## S3SrTe (space group Pna2_1), T = 300 K
r²SCAN+rVV10 results
cubic forces at classical thermal displacements percent of harmonic: 20
four phonon percent of heat carrying phonons scattering: 21
tunnelling percent of conductivity: 35

## sanguite (KCuCl3) (space group P21/c), at 300 K
r²SCAN+rVV10 results
cubic forces at classical thermal displacements percent of harmonic: 24
four phonon percent of heat carrying phonons scattering: 18
tunnelling percent of conductivity: 37

## ScGeNbO6 (space group P42nm), at 600 K
DFT (r2SCAN) results
cubic forces at classical thermal displacements percent of harmonic: 19
four phonon percent of heat carrying phonons scattering: 9
tunnelling percent of conductivity: 24

## KYW2O8 (space group C2/c), at 300 K
DFT (r2SCAN) results
cubic forces at classical thermal displacements percent of harmonic: 14
four phonon percent of heat carrying phonons scattering: 9
tunnelling percent of conductivity: 14